Computed values

r²SCAN+rVV10 predicts that ZrIn16Sc15S48 in P1 has a net magnetization of 0.00 μ_B/atom.
r2SCAN meta-GGA predicts that CuPd6Fe2 in Fmmm has a net magnetization of 0.96 μ_B/atom.
r2SCAN meta-GGA gives ReSn7Zn8Cu16S32 in I-4 (remark: the magnetic order is undecided) a net magnetization of 0.02 μ_B/atom.
DFT (PBEsol) gives Ti9ScN9 in P-1 a net magnetization of 0.00 μ_B/atom.
r2SCAN meta-GGA gives CuAlCr4S8 in F-43m a net magnetization of 0.00 μ_B/atom.
r2SCAN meta-GGA predicts that Si4Se3 in Pmmn has a net magnetization of 0.00 μ_B/atom.
r²SCANh gives Pb8MnZr7O24 in Pm-3m a net magnetization of 0.00 μ_B/atom.
HSE06 hybrid DFT predicts that Rb3SrNb4P8O32 in Cm (remark: the magnetic order is undecided) has a net magnetization of 0.02 μ_B/atom.
r2SCAN meta-GGA gives Ga6Ru5Mg in Immm a net magnetization of 0.00 μ_B/atom.
r2SCAN meta-GGA gives TlPd6Zr in P4/mmm a net magnetization of 0.00 μ_B/atom.
r2SCAN meta-GGA predicts that Ir4Ba5NaO18 in P1 (remark: the magnetic order is undecided) has a net magnetization of 0.04 μ_B/atom.
r2SCAN meta-GGA predicts that HfSrNaSbO6 in F-43m has a net magnetization of 0.00 μ_B/atom.
r²SCAN+rVV10 predicts that CuLi2P in P63/mmc has a net magnetization of 0.00 μ_B/atom.
r2SCAN meta-GGA gives CaTa2C3 in P-3m1 a net magnetization of 0.00 μ_B/atom.
r²SCANh predicts that CaHfN2 in R-3m has a net magnetization of 0.00 μ_B/atom.
r2SCAN meta-GGA predicts that PbBaO3 in Imma has a net magnetization of 0.00 μ_B/atom.
r2SCAN meta-GGA gives marcasite-type RuP2 in Pnnm a net magnetization of 0.00 μ_B/atom.
r²SCAN+rVV10 gives MoSn11Pb4Te16 in I4/mmm a net magnetization of 0.06 μ_B/atom.
r²SCAN+U predicts that V2La5O12 in C2 (remark: the magnetic order is undecided) has a net magnetization of 0.05 μ_B/atom.
r2SCAN meta-GGA predicts that rock-salt ScSb in Fm-3m has a net magnetization of 0.00 μ_B/atom.
r²SCAN+rVV10 predicts that MnBi7Sb24Se48 in Cm (remark: the magnetic order is undecided) has a net magnetization of 0.06 μ_B/atom.
r2SCAN meta-GGA predicts that norsethite BaMgC2O6 in R-3c has a net magnetization of 0.00 μ_B/atom.
r2SCAN meta-GGA predicts that Mn2Sc in Cmcm has a net magnetization of 0.02 μ_B/atom.
HSE06+D3 predicts that WMo7F48 in Im-3m has a net magnetization of 0.00 μ_B/atom.
r2SCAN meta-GGA gives SnPtSe in P213 a net magnetization of 0.00 μ_B/atom.
r2SCAN meta-GGA predicts that Ca8Nb7O32P in P1 has a net magnetization of 0.00 μ_B/atom.
r2SCAN meta-GGA gives AlAgMg14 in P4/mmm a net magnetization of 0.00 μ_B/atom.
r2SCAN meta-GGA gives Al7Ta4Ti2 in R-3m (remark: the magnetic order is undecided) a net magnetization of 0.08 μ_B/atom.
r2SCAN meta-GGA gives CaSr4O5 in C2/m a net magnetization of 0.00 μ_B/atom.
r2SCAN meta-GGA predicts that Ga3RhCa3 in Cmcm has a net magnetization of 0.00 μ_B/atom.
r2SCAN meta-GGA gives Ru4Fe2Y3 in P-1 a net magnetization of 0.67 μ_B/atom.
r²SCAN+rVV10 predicts that Cu2MgSiSe4 in I-4 has a net magnetization of 0.00 μ_B/atom.